1. the reaction SiCl3N(C(CH3)(NCH3))(CH3)* → SiCl2N(C(CH3)(NCH3))(CH3)* + Cl* on Si-terminated CoSi2(111): harmonic transition-state theory on r²SCAN+rVV10//rev-vdW-DF2 (remark: the same calculation in rev-vdW-DF2 missed its lab check on barriers; the saddle is mainly another motion than the bond's breaking) log10 of the site-normalized backward rate constant in s⁻¹ at unit coverages, 300 °C -11.5, log10 γ at 300 °C, γ = reaction probability per gas-surface collision -9.0
2. reaction SiH3SiH2SiH2* → SiH3SiH2* + SiH2* on Si/Ti-terminated C54-TiSi2(131) (axes a < b < c): harmonic transition-state theory on rev-vdW-DF2 (remark: this method missed its lab check on barriers; an adsorbate has partly split; the barrier may be too low, as DFT didn't follow the whole path) log10 of the site-normalized backward rate constant in s⁻¹ at unit coverages, 300 °C -0.6
3. *AlI2 + *CuCl → *AlClI2 + *Cu on Al-terminated θ-phase CuAl2(001): harmonic transition-state theory on RPBE//rev-vdW-DF2 (remark: the surface itself rearranges) log10 of the site-normalized backward rate constant in s⁻¹ at unit coverages, 300 °C 10.8
4. SiFI* ⟶ SiI* + F* at the Ni-terminated (100) facet of δ-phase Ni2Si (lattice constants b < a < c): harmonic transition-state theory on r²SCAN+rVV10//rev-vdW-DF2 (remark: the same calculation in rev-vdW-DF2 missed its lab check on barriers; a bond is so stretched that an adsorbate may be little more than its pieces) log10 of the site-normalized backward rate constant in s⁻¹ at unit coverages, 300 °C 7.9
5. reaction N2* → 2 N* on Sc/Si-terminated ScSi(010) (axes c < a < b): harmonic transition-state theory on rev-vdW-DF2 (remark: this method missed its lab check on barriers; a lower minimum than the products' lies just after the saddle; an earlier saddle may be higher; no saddle was found on the path) log10 of the site-normalized backward rate constant in s⁻¹ at unit coverages, 300 °C 3.7
6. Ru(PF3)_ad → Ru_ad + PF3_ad on O/Ru(0001) (9.8 preadsorbed O atoms/nm²), slab cell with a surface area of 1.02 nm²: harmonic transition-state theory on r²SCAN+rVV10//rev-vdW-DF2 (remark: the same calculation in rev-vdW-DF2 missed its lab check on clean surfaces' barriers; the layer rearranges into a higher form than its reference, and a lower one may exist; the barrier may be too high, as the path starts above the reactants' lowest state; the saddle has no imaginary mode on a rigid slab) log10 of the site-normalized backward rate constant in s⁻¹ at unit coverages, 300 °C 4.5
7. the reaction NH3* → NH2* + H* on Co/Si-terminated CoSi(100): harmonic transition-state theory on r²SCAN+rVV10//rev-vdW-DF2 (remark: the same calculation in rev-vdW-DF2 missed its lab check on barriers; the energy of spin polarization is rev-vdW-DF2's; the slab's lower magnetic state isn't used) log10 of the site-normalized backward rate constant in s⁻¹ at unit coverages, 300 °C 3.0
8. conversion of Si2H6* and Br* into SiH3SiH2* and HBr* over the silicon-terminated (10-11) facet of hexagonal MoSi2: harmonic transition-state theory on rev-vdW-DF2 (remark: this method missed its lab check on barriers; a bond is so stretched that an adsorbate may be little more than its pieces) log10 of the site-normalized backward rate constant in s⁻¹ at unit coverages, 300 °C 3.4
9. the reaction CHOH* → CH* + OH* on Si-terminated TaSi2(10-12): harmonic transition-state theory on optB88-vdW//rev-vdW-DF2 (remark: the same calculation in rev-vdW-DF2 missed its lab check on barriers) log10 of the site-normalized backward rate constant in s⁻¹ at unit coverages, 300 °C -6.4
10. surface reaction SiH4(ads) + F(ads) → SiH3(ads) + HF(ads) on Mo(110) bearing 7.1 preadsorbed F per nm², slab cell with a surface area of 1.12 nm²: harmonic transition-state theory on r²SCAN+rVV10//rev-vdW-DF2 (remark: the same calculation in rev-vdW-DF2 missed its lab check on clean surfaces' barriers; the layer rearranges into a higher form than its reference, and a lower one may exist; an adsorbed state may be short-lived; only an estimate, as no saddle converged) log10 of the site-normalized backward rate constant in s⁻¹ at unit coverages, 300 °C 10.1
11. the reaction SiH3OC(CH3)(CHC(CH3)(O))* → SiH2OC(CH3)(CHC(CH3)(O))* + H* on Ir(211): harmonic transition-state theory on optB88-vdW//rev-vdW-DF2 (remark: the same calculation in rev-vdW-DF2 missed its lab check on barriers; a pose with a barely broken bond is lower; it probably has a faster way to split; the saddle is mainly another motion than the bond's breaking) log10 of the site-normalized backward rate constant in s⁻¹ at unit coverages, 300 °C -4.0
12. the reaction Mo(NH2)(OH)* + H* → Mo(NH2)* + H2O* on Mo/N-terminated β-Mo2N(001): harmonic transition-state theory on r²SCAN+rVV10//rev-vdW-DF2 (remark: the same calculation in rev-vdW-DF2 missed its lab check on barriers; a much lower path may exist) log10 of the site-normalized backward rate constant in s⁻¹ at unit coverages, 300 °C 8.2
13. the reaction NH3* + Cl* → NH2* + HCl* on Rh(111) precovered with 4.0 Cl per nm², 1.01 nm² cell: harmonic transition-state theory on RPBE//rev-vdW-DF2 (remark: an adsorbed state may be short-lived; only an estimate, as no saddle converged) log10 of the site-normalized backward rate constant in s⁻¹ at unit coverages, 300 °C 10.5
14. Ta(NH2)Br4* dissociation into TaBr4* + NH2* on the nitrogen-terminated (10-11) surface of ε-TaN: harmonic transition-state theory on RPBE//rev-vdW-DF2 (remark: only an estimate, as no saddle converged; a reactant or product has no intact minimum) log10 of the site-normalized backward rate constant in s⁻¹ at unit coverages, 300 °C -2.5
15. RuH2(PF3)4(ads) → RuH2(PF3)3(ads) + PF3(ads) on RuAl(100) with Al termination: harmonic transition-state theory on optB88-vdW//rev-vdW-DF2 (remark: the same calculation in rev-vdW-DF2 missed its lab check on barriers; an adsorbate has partly split; only an estimate, as no saddle converged) log10 of the site-normalized backward rate constant in s⁻¹ at unit coverages, 300 °C -9.6
16. CH3N(C)CH2CHNC(a) → CH3N(C)CH2CH(a) + CN(a), CoAl(110), Al/Co termination: harmonic transition-state theory on optB88-vdW//rev-vdW-DF2 (remark: the same calculation in rev-vdW-DF2 missed its lab check on barriers; the program warned about an electronic state) log10 of the site-normalized backward rate constant in s⁻¹ at unit coverages, 300 °C 2.5